Calculated properties

Hf2SnSiO8 (space group I-4m2), +1% biaxial strain in the (001) plane by DFT (r2SCAN) => strain perpendicular to the (001) plane -0.631 %
Sn2Ge5Si (space group I-42m), -1% biaxial strain in the (001) plane by DFT-PBEsol => strain perpendicular to the (001) plane 0.861 %
CZTSe (space group I4̄2m, tetragonal), ε_biax = +0.8% in the (001) plane by DFT-PBEsol => strain perpendicular to the (001) plane -1.039 %
Hf₄SnGeSi₂O₁₆ (space group P4̄m2, tetragonal), ε_biax = +0.75% in the (001) plane by DFT-PBE => strain perpendicular to the (001) plane -0.512 %
HfZrN₂ (space group P4/mmm, tetragonal), ε_biax = +1.6% in the (001) plane by DFT-PBEsol => strain perpendicular to the (001) plane -0.684 %
LiMg₁₄BiO₁₆ (space group P4/mmm, tetragonal), ε_biax = -2% in the (001) plane by DFT-PBEsol => strain perpendicular to the (001) plane 1.385 %
YSc₂AlN₄ (space group I4̄m2, tetragonal), ε_biax = -1.5% in the (001) plane by DFT-PBEsol => strain perpendicular to the (001) plane 0.869 %
LiZnPS4 (space group I-4), -3% biaxial strain in the (001) plane by DFT-PBEsol => strain perpendicular to the (001) plane 3.848 %
NbAg (space group P4/nmm, tetragonal), ε_biax = +0.5% in the (001) plane by DFT (r2SCAN) => strain perpendicular to the (001) plane -0.525 %
TaW6 (space group I4/mmm), -0.75% biaxial strain in the (001) plane by DFT-PBE => strain perpendicular to the (001) plane 0.602 %
La2MnCoSi2 (space group P-4m2), +1% biaxial strain in the (001) plane by DFT-PBE => strain perpendicular to the (001) plane -1.720 %
Pb₂AlTaO₆ (space group P4/mmm, tetragonal), ε_biax = +0.5% in the (001) plane by DFT-PBE => strain perpendicular to the (001) plane -0.411 %
Mg₂SnSiN₄ (space group I4̄, tetragonal), ε_biax = +4.5% in the (001) plane by DFT-PBEsol => strain perpendicular to the (001) plane -6.922 %
SrMnCoAs₂ (space group I4̄m2, tetragonal), ε_biax = +1.6% in the (001) plane by DFT-PBEsol => strain perpendicular to the (001) plane -4.349 %
Ru₂PtNi (space group P4mm, tetragonal), ε_biax = -1.2% in the (001) plane by DFT-PBE => strain perpendicular to the (001) plane 1.254 %
niobium monohydride (space group I4/mmm, tetragonal), ε_biax = -0.75% in the (001) plane by DFT (r2SCAN) => strain perpendicular to the (001) plane 0.823 %
Hf₃CrC₂N₂ (space group P4mm, tetragonal), ε_biax = +1% in the (001) plane by DFT-PBE => strain perpendicular to the (001) plane -0.360 %
PbSn₄Se₅ (space group I4/mmm, tetragonal), ε_biax = +0.8% in the (001) plane by DFT-PBEsol => strain perpendicular to the (001) plane -0.129 %
Co₂NiIn (space group I4/mmm, tetragonal), ε_biax = -1.2% in the (001) plane by DFT-PBE => strain perpendicular to the (001) plane 1.647 %
Hf₂Nb₂CrN₅ (space group I4/mmm, tetragonal), ε_biax = +2.4% in the (001) plane by DFT-PBEsol => strain perpendicular to the (001) plane -1.175 %
CaFeF₄ (space group I4/mcm, tetragonal), ε_biax = -1.2% in the (001) plane by DFT-PBEsol => strain perpendicular to the (001) plane 0.724 %
Ruddlesden-Popper barium orthostannate, ε_biax = -3.6% in the (001) plane by DFT-PBE => strain perpendicular to the (001) plane 2.799 %
Pt2Cu3Al5 (space group P4/mmm), -0.75% biaxial strain in the (001) plane by DFT-PBE => strain perpendicular to the (001) plane 0.815 %
tetragonal calcium titanium oxide (space group I4/mcm, tetragonal), ε_biax = +2% in the (001) plane by DFT-PBE => strain perpendicular to the (001) plane -1.189 %
Sr2CuTeO6 (space group I4/m), +1.6% biaxial strain in the (001) plane by DFT (r2SCAN) => strain perpendicular to the (001) plane -1.974 %
Na₂Mg₅Sn₃ (space group I4/mmm, tetragonal), ε_biax = +2.25% in the (001) plane by DFT-PBEsol => strain perpendicular to the (001) plane -2.869 %
ZrNbN2 (space group I41/amd), +3% biaxial strain in the (001) plane by DFT (LDA) => strain perpendicular to the (001) plane -1.077 %
BaNi₂P₂ (space group I4/mmm, tetragonal), ε_biax = -1% in the (001) plane by DFT-PBE => strain perpendicular to the (001) plane 1.160 %
Hf₂Ge (space group I4/mcm, tetragonal), ε_biax = +2% in the (001) plane by DFT-PBE => strain perpendicular to the (001) plane -1.298 %
Cu₁₀Hg₂Sb₄S₁₃ (space group I4̄2m, tetragonal), ε_biax = +2% in the (001) plane by DFT-PBEsol => strain perpendicular to the (001) plane -2.482 %
Co₂NiSi₆ (space group I4/mmm, tetragonal), ε_biax = -1% in the (001) plane by DFT-PBEsol => strain perpendicular to the (001) plane 1.220 %
Ga₇As₆Sb (space group I4̄m2, tetragonal), ε_biax = -0.8% in the (001) plane by DFT-PBEsol => strain perpendicular to the (001) plane 0.721 %